Calculated properties

PbNiBiF (P4/nmm), under uniaxial strain of -0.75% in the [001] direction / DFT (r2SCAN) / 589 nm reflectivity: 46.57 % / real refractive index (589 nm): 3.095 / extinction coefficient at 589 nm: 2.530 / real refractive index (193 nm): 1.023 / extinction coefficient at 193 nm: 1.827
AgMnTiSe4 (Imma) / MACE-MPA-0 (machine-learned potential) / shear modulus (VRH average): 13.29 GPa / Hill Young's modulus EH: 36.94 GPa / VRH Poisson's ratio: 0.390 / longitudinal sound speed in the polycrystalline material: 3.685 km/s / polycrystalline shear wave velocity: 1.563 km/s / Debye temperature ΘD from the average sound velocity: 185.1 K
Nb4TaC5 (I4/m) / PET-OMat-S (machine-learned potential) / cell volume per atom: 11.4 Å^3/atom
MgTl₂CdF₆ (P4/mmm), under an applied pressure of 12 GPa / DFT-LDA / electron effective mass: 0.42 m0
LaMoO4 (I41/amd) / MACE-MPA-0 (machine-learned potential) / shear modulus (VRH average): 19.34 GPa / Hill Young's modulus EH: 54.42 GPa / elastic constant C11: 110.0 GPa / elastic constant C12: 79.22 GPa / elastic constant C13: 77.23 GPa / elastic constant C33: 229.7 GPa
CrAg₃Te₄ (Ima2) / mBEEF / total magnetic moment per atom: 0.32 μ_B/atom
diniobium pentoxide (C2/m) / DFT-LDA / calculated bandgap: 2.65 eV [experiment: Nb2O5 (amorphous): band gap = 3.4 eV]
Sn₂SSe₃ (P1̄) / rev-vdW-DF2 / formation enthalpy: -0.37 eV atom⁻¹
KNiRhCl₆ (P3̄1m) / PET-OMat-S (machine-learned potential) / cell volume per atom: 27.5 Å^3/atom
NiPd₃InSn (P3m1) / hybrid DFT (HSE06) (remark: doubtful: it includes the strain energy of another functional's geometry) / formation enthalpy: -0.52 eV atom⁻¹
Nb4Cu3Rh (Pmmm), on the lattice of Nb4Ir3Rh / hybrid DFT (HSE06) / calculated bandgap: 0.00 eV
Na2CuSbS4 (Amm2), +1.5% biaxial strain in the (001) plane / DFT (PBEsol) / mean in-plane stress σ∥ (positive = tensile): 0.480 GPa
Ca₂Au₅Al₂ (P4/mmm) / MS2 (remark: doubtful) / DOS near EF (about ±0.2 eV): 0.420 states/eV per atom
B-ditantalum pentoxide, under uniaxial strain of +1.5% in the [100] direction / GW (G₀W₀@r2SCAN) / calculated bandgap: 4.56 eV [experiment: unstrained Ta2O5 (phase not stated): band gap = 4.2 eV (300 K)]
TiPt2S2Se4 (Cm), +4.5% shear strain between [100] and [010] / r2SCAN+D3(BJ) / calculated bandgap: 0.52 eV
Pd₃Sn (Fm3̄m), constrained to the Cu₃Sn lattice / hybrid DFT (HSE06) / calculated bandgap: 0.00 eV
CoCu₄Al₅ (C2/m) / DFT (PBEsol) / lowest optical-branch frequency at the BZ center (negative for an imaginary mode): 96.38 cm^-1
C17H10N5O8Te4 (P-1) / r2SCAN+D3(BJ) / cell volume per atom: 12.8 Å^3/atom
BiCN₂F (Cmcm) / DFT (r2SCAN) / lowest optical-branch frequency at the BZ center (negative for an imaginary mode): -36.30 cm^-1
Ga₄AlBAs₆ (P3m1), +1% biaxial strain parallel to (112̄0) / vdW-DF2 / energy relative to the unstrained structure: 1.644 meV atom⁻¹ / mean in-plane stress σ∥ (positive = tensile): 1.102 GPa
YCuCoGe₂ (I4̄m2) / DFT-LDA / DOS near EF (about ±0.2 eV): 0.751 states/eV per atom / near-EF spin polarization: -11.89 % / maximum atom-resolved spin moment: 0.251 μB / magnetocrystalline anisotropy per atom (positive favours an easy axis over an easy plane): 0.021 meV atom⁻¹ / uniaxial magnetocrystalline anisotropy constant Ku (positive for easy axis): 0.208 MJ/m³ / orbital magnetic moment μL of the most magnetic species: 0.047 μB
TiNiGa (P-62m) / DFT (PBEsol) / DOS near EF (about ±0.2 eV): 0.652 states/eV per atom
PuGa2 (P6/mmm) / rev-vdW-DF2 / total magnetic moment per atom: 1.85 μ_B/atom
In₄SSe₅ (C2/m) / PET-OMAD-S (machine-learned potential) / shear modulus (VRH average): 21.21 GPa / Hill Young's modulus EH: 54.25 GPa / VRH Poisson's ratio: 0.279 / longitudinal sound speed in the polycrystalline material: 3.425 km/s / polycrystalline shear wave velocity: 1.896 km/s / Debye temperature ΘD from the average sound velocity: 215.2 K